Calculated properties

Crystal & Symmetry & Case & Method & Remark & ⟨d_NN⟩ [Å] & Slab thickness between the outermost nuclei [Å] & Separation of the closest pair of atoms [Å] \\
\hline
(100) NaAlGe surface & P4/nmm, no. 129 & film 10.5 angstroms in thickness & PBE & - & 2.773 & 8.650 & 2.521 \\
(112̄0) LiFeSSe surface & P3m1, no. 156 & film 7.0 angstroms in thickness & LDA & doubtful & 2.199 & 5.941 & 2.055 \\
(112̄0) Pb₄SnSe₅ surface & R3̄m, no. 166 & film 4.3 angstroms in thickness & PBEsol & - & 2.791 & 2.014 & 2.723 \\
(112̄0) Ga₂AlSb₃ surface & P3m1, no. 156 & film 4.4 angstroms in thickness & PBE & - & 2.645 & 2.799 & 2.642 \\